Calculated properties

* Cs3Ge2Br4Cl3 (Imm2): r2SCAN+rVV10 ΔEf -1.51 eV per atom
* Bi2MgTiO6 (R3): r2SCAN shifted to the HSE06 gap + spin-orbit coupling absorption threshold for vertical transitions at α = 1 μm⁻¹ 3.79 eV, calculated energy difference ΔE (absorption onset minus band gap) 0.07 eV, absorption threshold for vertical transitions at α = 10 μm⁻¹ 3.87 eV, direct optical absorption coefficient α at λ = 589 nm 0.00 per μm, ideal PCE at 0.5 μm absorber thickness (direct transitions only) 0.3 %